Computed values

AlInSb$_{2}$(11$\bar{2}$0) in No. 156, thickness t = 8.9 Å by DFT-r2SCAN → average nearest-neighbor distance 2.702 Å, separation of the film's two opposite outermost atomic planes 7.537 Å, minimum interatomic distance 2.641 Å
Si$_{2}$CGe(100) in No. 31, thickness t = 8.5 Å by DFT-PBEsol → average nearest-neighbor distance 1.992 Å, separation of the film's two opposite outermost atomic planes 8.096 Å, minimum interatomic distance 1.801 Å
WMoS$_{4}$ in No. 8, isolated sheet, 2-layer slab by PBE+D3(BJ) → average nearest-neighbor distance 2.403 Å, height difference Δz between the highest and lowest atoms 9.185 Å, average interlayer spacing 6.045 Å
Ga4PAs2Sb in Cm, (010) surface, 6.2 Å film by DFT-PBE → average nearest-neighbor distance 2.454 Å, separation of the film's two opposite outermost atomic planes 4.923 Å, minimum interatomic distance 2.351 Å
chromium, (001) thin film, approximately 10 Å thick, with Mn on the outermost Cr sites by DFT-PBEsol (remark: doubtful) → average nearest-neighbor distance 2.438 Å, height difference Δz between the highest and lowest atoms 8.496 Å, nearest-neighbor distance between a substituted site and the rest of the film 2.438 Å
MgCa(100) in No. 65, thickness t = 7.8 Å by DFT-PBE → average nearest-neighbor distance 3.265 Å, separation of the film's two opposite outermost atomic planes 6.109 Å, minimum interatomic distance 3.057 Å
TiYSi(100) in No. 129, thickness t = 6.1 Å by DFT-PBE → average nearest-neighbor distance 2.716 Å, separation of the film's two opposite outermost atomic planes 3.916 Å, minimum interatomic distance 2.590 Å
AgAs2 in Pnnm, (001) surface, 6.8 Å film by DFT-PBE → average nearest-neighbor distance 2.528 Å, separation of the film's two opposite outermost atomic planes 4.561 Å, minimum interatomic distance 2.454 Å